AlMe3 adsorbed on zinc-blende ZnS(110), with one H2S for each top Zn, a third of them split into SH and H, coverage 0.82 per nm², intact by r2SCAN+rVV10 -> shortest bond from adsorbate Al to surface S 2.48 Å, maximum adsorption-induced Al–C bond length change 0.046 Å
amorphous indium zinc oxide (In:Zn = 1:3 in atomic ratio) with interstitial hydrogen by DD-PBE0 (remark: a learned potential made the glass; not checked against measurements; some of its traps are shallow in r2SCAN, and may ionise in a larger cell) -> std. dev. of the charge-state transition level ε(+1/-1) over sites 0.21 eV, site-to-site variation (standard deviation) of the +1/-1 level, after any energetically favorable hop at each charge 0.21 eV, standard deviation σ of the site-resolved (+1/-1) charge-state transition levels (hydride centers only at charge -1) 0.16 eV
4H-SiC(0001), with one OH on each top Si atom, butanethiol adsorbed, 0.98 nm² cell, gas at 10 Pa by transition-state theory on r2SCAN+rVV10 (remark: not checked against measurements; on the hexagonally stacked one of this polytype's two terraces) -> log₁₀ of the equilibrium fractional surface coverage of the undissociated molecule at 250 °C, reactions excluded -8.7
SiO2, recoiling O atom, α-quartz structure, bonded to 2 Si, 180-atom cell at 0 K, kicked about 3° off [000-1], 45° from pointing at a bonded neighbour, on a line that passes 1.2 Å from the Si atom 1.1 Å ahead, one trajectory after a recoil of 20.6 eV by r2SCAN molecular dynamics -> potential energy relative to the perfect crystal at 2.9 fs 2.71 eV, potential energy relative to the perfect crystal at 3.67 fs 3.91 eV, potential energy relative to the perfect crystal at 6.14 fs 5.30 eV, potential energy relative to the perfect crystal at 8.76 fs 5.63 eV, potential energy relative to the perfect crystal at 12.53 fs 8.41 eV, potential energy relative to the perfect crystal at 19.43 fs 11.45 eV
Zr4Al3 [P6/mmm], 0.2 at.% excess Al by PBEsol + dilute-defect thermodynamics (remark: the same calculation in r2SCAN missed its lab check on diffusion in compounds; a lower path may exist) -> effective activation energy of Al vacancy diffusion along the c axis at 300 °C (formation + migration) 9.15 eV, total effective activation energy Q$_{c}$ for diffusion parallel to the c axis by the Zr antisite/vacancy defect pair at 300 °C, sum of formation and migration terms 10.51 eV, Q$_{eff}$ for c-axis diffusion via divacancies at 300 °C, E$_{f}$ + E$_{m}$ 6.43 eV, effective activation energy of Al interstitial diffusion along the c axis at 300 °C (formation + migration) 4.26 eV, effective activation energy of Zr interstitial diffusion along the c axis at 300 °C (formation + migration) 6.05 eV
layered hexagonal (held flat) ZnO with Mg on 50% of the cation sites, clamped to the wurtzite phase's (0001) plane at -1% biaxial strain, one quasi-random Zn24Mg24O48 cell by HSE06 on r2SCAN+rVV10 geometries (remark: not checked against measurements) -> energy relative to the wz film 267.7 meV per formula unit
gas-phase dissociative ionization e⁻ + SiPh(OMe)3 → SiPh(OMe)2⁺ + OCH3 + 2 e⁻ by PBE0-D3(BJ)//ωB97X-D3(BJ) (remark: not checked against measurements) -> thermodynamic threshold energy at 0 K 10.67 eV
self-trapped-hole peroxide state (q = +2) in a-In-Ga-Zn-O with In:Ga:Zn = 10:1:1, within a few Å of an O site at E$_{V}$, initially d(O–Zn) = 1.99 Å and d(O–In) = 2.00, 2.05 Å, E$_{F}$ = E$_{C}$, vs. pristine film by HISS (remark: a learned potential made the glass; not checked against measurements, and a related check on crystals missed; one site in one model; includes a lasting rearrangement of the glass) -> E^f (q = +2) 3.38 eV
adsorbed CH$_{3}$C(CH$_{3}$)NH on Rh(111) by r2SCAN+rVV10//rev-vdW-DF2 (remark: the same calculation in rev-vdW-DF2 missed its lab check on binding energies; the slab's lower magnetic state isn't used) -> harmonic Gibbs free energy of adsorption at 10 Pa and 200 °C -0.50 eV, harmonic Gibbs free energy of adsorption at 10 Pa and 300 °C -0.21 eV, harmonic Gibbs free energy of adsorption at 10 Pa and 400 °C 0.08 eV
gas-phase DEA reaction IrF(NH$_{2}$) + e⁻ → Ir(NH$_{2}$)⁻ + F by CCSD(T)//ωB97X-D3(BJ) (remark: not checked against measurements; a ground state's spin is unsure) -> thermodynamic threshold energy at 0 K 3.65 eV
reaction Ti(N(CH3)2)Cl2* → Ti(N(CH3)2)Cl* + Cl* on N/Ti-terminated TiN(100) by optB88-vdW//rev-vdW-DF2 (remark: the same calculation in rev-vdW-DF2 missed its lab check) -> activation barrier relative to the adsorbed reactant 0.97 eV
gas-phase dissociation Si(OH)2(OMe)2 → Si(OH)2(OMe) + OCH3 by CCSD(T)//ωB97X-D3(BJ) (remark: not checked against measurements) -> D_0 5.41 eV
β-Si$_{3}$N$_{4}$, Pd replacing Si, net spin moment: 2 μB for charge 0, 3 μB for charge -1 by r2SCAN (remark: the spin is unsure) -> ΔQ (0/-1) 2.14 amu^½ Å, largest single-atom relaxation between charge states 0 and -1 0.18 Å
amorphous oxide with a metal composition of In:Ga:Zn = 5:1:6, O atom (bonded to 3 In and 1 Zn at 2.11 to 2.14 Å), quenched sample no. 4, free of defects by r2SCAN with semicore states (remark: such values missed their lab check; a learned potential made the glass) -> ¹⁷O quadrupole coupling constant (C_Q) -3.68 MHz
Hf1 O4 Zr1 [Pc], Fe replacing Hf, polar orthorhombic phase, Hf and Zr in alternate (001) planes, charge +2, spin 2, about C1 symmetry, nucleus: O with 1 Fe at 1.88 Å, 1 Hf at 2.16 Å and 1 Zr at 2.33 Å, 1.88 Å from the atom with the most spin by HSE06 (remark: a lower, rearranged state exists; the ground state is unsure) -> ¹⁷O Fermi contact term -16.4 MHz, uniaxial hyperfine constant b of the oxygen-17 nucleus (A∥ = a + 2b) -19.0 MHz, N↑ − N↓ in the atom's Voronoi cell 0.433 electrons, integrated s spin density inside the atomic PAW sphere 0.011 electrons, p-projected spin magnetization within the atom's PAW sphere 0.365 electrons
perovskite-phase SrTiO$_{3}$ with 2 interstitial hydrogen and 1 strontium vacancy for every 8 formula units, cell relaxed to zero stress, most favorable configuration found, in space group Pm, pseudocubic coordinate system with a ≤ b ≤ c by LDA (remark: not checked against measurements; the cell is polar, so this may be a frozen ferroelectric's response; omits the quantum motion that keeps real SrTiO3 non-polar; includes local shifts around the defects) -> ionic polarization calculated from formal charges 17.9 μC cm⁻²
polar orthorhombic (Pca21) HfO2 with Al on 12.5% of the cation sites, Ti on 6.25% of the cation sites and compensating vacancies on 3.12% of the O sites, stress-free, one quasi-random Hf26Al4Ti2O62 cell by HSE06 (remark: not checked against measurements; the polar phase is strongly distorted) -> computed bandgap (counting any defect levels) 4.7 eV
fluorinated β-Ga$_{2}$O$_{3}$(010), θ(F) = 11.6 nm⁻², reaction Ga(DME)* + 3 F* → Ga vacancy + GaF3(DME)(g) (DME = 1,2-dimethoxyethane) at a top Ga atom (originally bonded to 3 F and 2 O), in-plane supercell area: 1.37 nm2 by RPBE//r2SCAN+rVV10 (remark: not checked against measurements; the surface is metastable, as it has a lower form) -> energy to desorb the etch product 1.55 eV
a bilayer of MoSSe (Se-Mo-S from the bottom) on WSe2 sliding from AbA BaB to AbA CbC stacking, sites lettered from the bottom, anions in capitals, strained to a common lattice by rev-vdW-DF2 (remark: not checked against measurements; sensitive to the choice of valence shells) -> areal interlayer binding energy with AbA BaB stacking order 23.03 meV Å⁻², barrier to in-plane interlayer translation out of AbA BaB stacking 30.54 meV per unit cell, sliding barrier per area (initial stacking AbA BaB) 3.313 meV Å⁻², sliding energy barrier from AbA CbC stacking 2.70 meV per unit cell, maximum interlayer shear stress for sliding out of AbA BaB stacking 668 MPa
single Ca adatom on freestanding graphene with a divacancy passivated by 4 H atoms, one per edge atom by rev-vdW-DF2 on r2SCAN+rVV10 geometries (remark: not checked against measurements) -> barrier to cross the sheet from its landing position 1.98 eV, penetration barrier through the sheet from the most stable site 2.04 eV
gaseous Ga(O)Me, name: methyloxogallium by ωB97M-V without VV10//ωB97X-D3(BJ) (remark: not checked against measurements) -> isotropic static electronic polarizability 6.63 Å3
B_Al–Sc_Al complex at a (10$\bar{1}$0)-oriented 180° domain wall in wurtzite-phase AlN, IDB*-type inversion domain wall (zigzag), defect in the 0 charge state at (0.333, 0.667, 0) and (-0.667, -0.333, 0) of the non-polar reference cell, areal defect density 1/93 Å⁻², flat-wall migration by LDA on r2SCAN+rVV10 geometries (remark: not checked against measurements) -> overall activation energy for the domain wall to cross the defect, easier direction 3.157 eV, overall energy barrier for the domain wall to pass the defect, harder direction 3.157 eV, intrinsic domain-wall motion barrier (no defect) for the same wall area 2.976 eV
amorphous In-Ga-Zn oxide (In:Ga:Zn = 2:1:1), Zn atom (bonded to 4 O at 1.95 to 2.03 Å), defect-free, quenched sample 1 by LAK on r2SCAN geometries (remark: such values missed their lab check; a learned potential made the glass) -> ⁶⁷Zn quadrupolar coupling constant C_Q -20.5 MHz
the gas-phase reaction SiH3(NMe2) + H2O → SiH2(NMe2)(OH) + H2 by ωB97M(2)//PBE0-D3(BJ) -> ΔrH(298 K) -96.0 kJ/mol
gaseous GaMe(OMe)2⁻, doublet, anion of: dimethoxo(methyl)gallium by ωB97X-D3(BJ) -> distance between the central Ga atom and a coordinating C atom 2.013 Å, distance between the central Ga atom and a coordinating O atom 1.890 Å, minimum C-Ga-O angle 106 degrees, largest ∠C–Ga–O 108 degrees, O-Ga-O bond angle 107 degrees
dissociative electron ionisation of an isolated BiF$_{4}$ molecule into BiF$_{3}$⁺, atomic fluorine and 2 outgoing electrons by CCSD(T)//ωB97X-D3(BJ) (remark: not checked against measurements) -> thermodynamic threshold energy at 0 K 13.33 eV
low-density a-InGaZnO$_{4}$ (ρ = 5.53 g/cm³), O atom (bonded to 2 In and 2 Ga; 3.64 Å from the defect) at an O vacancy holding one H (charge +1; as H on metal; the missing O was bonded to 1 In and 2 Zn; nearest metals Zn at 1.5 Å, Zn at 1.6 Å, In at 2.5 Å, Ga at 2.9 Å and Zn at 3.4 Å) by HSE06 on r2SCAN geometries (remark: such values missed their lab check; a learned potential made the glass) -> ¹⁷O quadrupole coupling constant (C_Q) 1.53 MHz
P substituting for S in free-standing monolayer 1T-SnS$_{2}$ by dielectric-dependent range-separated hybrid r2SCAN -> largest stable q (signed) 1 e, smallest stable q (signed) -1 e
quartz-type GeO$_{2}$, N replacing O, charge +1, spin 1, about C1 symmetry, nucleus: Ge with 3 O at 1.71 to 1.73 Å and 1 N at 1.93 Å, 1.93 Å from the atom with the most spin by HSE06 (remark: a lower, rearranged state exists; the isotropic part lacks core polarization) -> ⁷³Ge isotropic HF parameter a 9.19 MHz, ⁷³Ge dipolar hyperfine constant T (A∥ = a$_{iso}$ + 2T) 0.30 MHz
180° domain wall of (010) orientation in HfO$_{2}$ in its polar orthorhombic Pca2_1 structure, tetragonal pattern retained, polar layers in registry, +1% biaxial strain perpendicular to the polar axis by r2SCAN+rVV10 (remark: not checked against measurements) -> domain wall formation energy per unit area 370.2 mJ/m², coherent domain-wall motion barrier per step, with O kept in its cation tetrahedron 95.4 mJ/m², 0 K critical field E$_{c}$ for uniform domain wall translation without oxygen leaving its cation tetrahedron 5.5 MV/cm, polarization change across the domain wall, O staying in its cation tetrahedron 101.3 μC cm⁻², expansion normal to the domain wall 9 pm
monolayer PtSe$_{2}$ on monolayer GaSe in antiparallel AbbA BaC stacking, stacking listed bottom to top, anions in uppercase, layers strained to a common in-plane lattice constant by r2SCAN+rVV10 (remark: not checked against measurements) -> interlayer spacing d (between the facing atomic planes) 3.234 Å, electrostatic potential offset between vacuum plateaus (top minus bottom) -113.2 mV, interlayer shear mode (SM) frequency for rigid layers 12.9 1/cm, rigid-layer breathing mode frequency 25.1 1/cm, areal density of electrons transferred from the bottom to the top layer 3.27 ×10¹² cm⁻²
Co(0001) (clean surface), reaction HfCl4 → HfCl3* + Cl* at a full inhibitor layer of acetylacetone (enol) (bound by Hacac → C5H7O2* + ½ H2; 2.7 per nm²), less one molecule per cell,, supercell area 1.47 nm², p$_{gas}$ = 10 Pa by transition-state theory on rev-vdW-DF2//r2SCAN+rVV10 (remark: not checked against measurements; from a constrained structure, not a true saddle; with estimated vibrations) -> lg(k/s⁻¹) for the reaction starting from the adsorbed state, 250 °C 8.4